DFT results

Compound & Space group & Functional & Remark & Mixing enthalpy with respect to R-3m AgZn and R-3m PdZn [meV/atom] \\
\hline
Zn$_{4}$PdAg$_{3}$ & #166 & DFT (PBE) & doubtful: it includes the strain energy of another functional's geometry & -10.36 \\